Computed values

[HSE06 at r²SCAN's lattice] diamond cubic silicon, bismuth–carbon complex (Bi_Si–C_Si), charge -1, Cs but nearly C3v symmetry, local vibrational mode: the highest of 2: ω_harm (64-site cell, 1 k-point) = 796 cm^-1
[r²SCAN+rVV10] α-cristobalite SiO2(101) with a surface NH2 density of 4.9 nm⁻², band of the symmetric N-H stretch of weakly hydrogen-bonded NH2 bonded to Si (one mode per cell) at the reacting site before the step N-H* + SiMe3(NMe2) → N-SiMe3* + HNMe2, cell area 1.6 nm² (remark: such values missed their lab check in r2SCAN+rVV10; one of several forms of this termination): vibrational frequency in the harmonic approximation = 3460 cm^-1, harmonic frequency with H replaced by D = 2509 cm^-1
[rev-vdW-DF2] pristine (0001) face of beta-Si3N4, band of the umbrella of CH3 bonded to C (mixed with the wag of CH2 bonded to C and N; 6 modes per cell) at the reacting site after the step Hf(NEtMe)4 → Hf(NEtMe)3* + NEtMe*, cell area 1.5 nm² (remark: such values missed their lab check in r2SCAN+rVV10; the product may have lower forms): intensity-weighted average harmonic wavenumber = 1340 cm^-1